DFT results

[ωB97M-V//r2SCAN+rVV10] non-crystalline SiO2 with 4.1 surface OH groups per square nanometer, (cyclopentadienyl)indium adsorbed on a full inhibitor layer of (dimethylamino)trimethylsilane (bound by SiMe3(NMe2) + H* → SiC3H9* + C2H7N; 2.8 per nm²), in-plane cell area 1.45 nm² (remark: not checked against measurements; one patch of a glass that a learned potential made; the slab has a lower form): molecular adsorption energy, E(surface + molecule) − E(surface) − E(molecule) = -0.52 eV
[optB88-vdW//r2SCAN+rVV10] clean Ru(0001), (benzene)(1,3-cyclohexadiene)ruthenium adsorbed on a full inhibitor layer of bis(dimethylamino)dimethylsilane (bound by SiMe2(NMe2)2 → SiC6H17N2* + ½ H2; 1.9 per nm²), in-plane cell area 1.57 nm² (remark: not checked against measurements): molecular adsorption energy, E(surface + molecule) − E(surface) − E(molecule) = -0.90 eV